Calculated properties

Cl replacing S in BaLa2S4 [I-42d] (1-in-16 replacement) was studied in vdW-DF2 (remark: doubtful: it includes the strain energy of another functional's geometry), where its substitutional energy equals 0.52 eV.
La substituting for Hf in Hf2TiSe4Te2 [C2/m] (1 in 6) was studied in HSE06+D3(BJ) (remark: doubtful: it includes the strain energy of another functional's geometry), where its substitutional energy equals 0.21 eV.